First-principles data

1. A-type La₂O₃, Bi substituting for La (Bi_La), charge +1, spin 1/2, about C3v symmetry, nucleus: La with 7 O at 2.38 to 2.75 Å, 5.32 Å from the atom with the most spin, mean of 3 alike: HSE06 (remark: this charge is never the stable one; the isotropic part lacks core polarization) lanthanum-139 principal hyperfine constant closest to zero 4.74 MHz, intermediate-magnitude principal value of the ¹³⁹La hyperfine tensor 4.77 MHz, largest-magnitude principal value of the ¹³⁹La hyperfine tensor 14.6 MHz